Simulation summary

The reaction Ru(tmm)(CO)3 → Ru(tmm)(CO)2* + CO (Ru(tmm)(CO)3 = tricarbonyl(trimethylenemethane)ruthenium) at a full inhibitor layer of 1,3-dimethylimidazol-2-ylidene (bound by IMe + H* → C5H9N2*; 0.7 per nm²) on SiOCH, modeled as methylated amorphous SiO₂ with 2.8 Si-CH₃ and 1.4 OH per nm² (1.45 nm² cell) was studied in r2SCAN+rVV10 (remark: an unconfirmed saddle; one patch of a glass that a learned potential made; the slab may have a lower form), where its dTS(Ru–O), reacting atoms equals 2.75 Å and its dTS(Ru–C), reacting atoms equals 2.67 Å.